Computed values

- Eu6 O12 Re1 [R-3]: r²SCAN nearest neighbours (Re–O) 1.89 Å, nearest neighbours (Eu–O) 2.23 Å
- Co1 Pd1 Sn4 [P4/mmm]: r²SCAN nearest neighbours (Co–Sn) 2.69 Å, nearest neighbours (Pd–Sn) 2.78 Å
- Cu1 Pd4 Pt4 [I4/mmm]: r²SCAN nearest neighbours (Pt–Pt) 2.69 Å, nearest neighbours (Pd–Cu) 2.71 Å
- Co4 Si2 Ti1 [P42/mnm]: r²SCAN nearest neighbours (Co–Si) 2.27 Å, nearest neighbours (Ti–Si) 2.72 Å
- Zr9Mo4B [P63/mmc]: r²SCAN nearest neighbours (Zr–B) 2.56 Å, nearest neighbours (Mo–Mo) 2.70 Å, nearest neighbours (Zr–Mo) 2.91 Å
- C1 Co1 Hf3 [Cmcm]: r²SCAN nearest neighbours (Hf–C) 2.28 Å, nearest neighbours (Hf–Co) 2.60 Å
- B1 Hf2 Rh6 [Fm-3m]: r²SCAN nearest neighbours (Rh–B) 2.05 Å, nearest neighbours (Hf–Rh) 2.82 Å
- Fe5Zn3 [Cmmm]: r²SCAN nearest neighbours (Fe–Zn) 2.54 Å, nearest neighbours (Fe–Fe) 2.56 Å, nearest neighbours (Zn–Zn) 2.58 Å